C18H16S2 in P21/c by HSE06+D3(BJ) => calculated Eg 3.50 eV
Pb3CdSe4 in R-3m by PBE0 => calculated direct band gap 1.357 eV
CH4 in I-43m, under 1 GPa pressure by LDA => calculated Eg 7.78 eV
MgHf2N in R3m by r2SCAN => density of states N(E) averaged over approximately EF ± 0.2 eV 0.504 states/eV per atom, mean Fermi speed 3.820 10⁵ m/s, ΔE (vs. R-3m phase) 11.07 meV atom⁻¹